MGGAC gives CsSmS2 in R-3m a calculated bandgap energy of 0.00 eV.